r²SCAN gives SrHg<sub>2</sub>(001) in Imma, #74 (top layer 2 Hg, then Sr) a vacuum work function of 3.72 eV.
r²SCAN gives ZrMn<sub>4</sub>Al(100) in F-43m, #216 (top layer Zr, then 2 Mn) a vacuum work function of 3.54 eV.